First-principles data

Calculations on AgK₂NbS₄ (Fddd) with an optimally tuned hybrid (PBE-based, with a spin-orbit correction) yield a calculated smallest vertical gap minus fundamental gap at the optimally tuned hybrid level of 0.00 eV.
Calculations on GaSiTe (R-3m) with an optimally tuned hybrid (PBE-based, with a spin-orbit correction) yield a calculated smallest vertical gap minus fundamental gap at the optimally tuned hybrid level of 0.67 eV.
Calculations on HfSSe₂ (P2₁/m) with an optimally tuned hybrid (PBE-based, with a spin-orbit correction) yield a calculated smallest vertical gap minus fundamental gap at the optimally tuned hybrid level of 0.18 eV.
Calculations on Mo₂Re₂S₈Zn (Imm2) with an optimally tuned hybrid (PBE-based, with a spin-orbit correction) yield a calculated smallest vertical gap minus fundamental gap at the optimally tuned hybrid level of 0.09 eV.